We ran r2SCAN on Sc4TaRh5 (P4/mmm) and found that its interband contribution to ε2 at 0.5 eV is 105, its interband contribution to ε2 at 0.75 eV is 52, its interband contribution to ε2 at 1 eV is 34, its interband contribution to ε2 at 1.25 eV is 20, its interband contribution to ε2 at 1.5 eV is 16 and its interband contribution to ε2 at 2 eV is 10.